Q: What does DFT-LDA give for a sheet of PtPBr in P3m1, trigonal (3 ML)?
A: The ionisation energy is 5.35 eV.

Task: estimate the DFT (r2SCAN) result for the (11-20) surface plane of Si2GeSn in P3m1, trigonal (slab thickness 6.1 Å, H-passivated).
Answer: ionisation energy 5.21 eV